First-principles data

Q: What does RPBE ΔSCF on r2SCAN+rVV10 geometries give for a surface W atom (bonded to 10 W, and to Cl of the adsorbate; 0.1 Å above the adsorbate-free surface's top heavy atom) beside intact adsorbed SiMe3Cl on pristine tungsten (110) substrate (at a coverage of 0.88/nm²) (remark: its lab check passed, but had no case like this; at best metastable, as a reacted form is lower)?
A: The EB(W 4f7/2) (EF = 0, calibrated to one experimental line) is 31.28 eV and the W 4f7/2 core-level shift with respect to the substrate line is -0.11 eV.